Computed values

Ga2SiS5 [Cmc21] was studied in r²SCAN+rVV10, where its calculated lowest direct bandgap equals 2.78 eV.

Li2MgMn2O6 [C2221] was studied in DFT-r2SCAN, where its calculated lowest direct bandgap equals 2.72 eV.

Cu3Zn2O5 [P1] was studied in DFT-r2SCAN, where its calculated lowest direct bandgap equals 0.09 eV.

Within r²SCAN+U+rVV10, Cs3FeI5 [Pma2] is found to have a calculated lowest direct bandgap of 1.52 eV.